pseudomorphic Si0.5Ge0.5 on Si(001), Ge atom (bonded to 2 Si at 2.40 to 2.41 Å and 1 Ge at 2.58 Å; 2.1 Å from the defect's centre; 2.2 Å into the Si0.5Ge0.5 from the interface) at a Ge vacancy (charge 0; 0.7 Å into the Si0.5Ge0.5 from the interface) in a stack by HSE06 (remark: one small model of the interface; includes a wider rearrangement of the stack; atoms move off their sites) → net charge on Ge from ground-state IAO population analysis -0.06 e